First-principles data

Calculations on ordered In0.2Ga0.2Al0.6As [#44] with LAK yield a computed Eg^dir of 1.823 eV.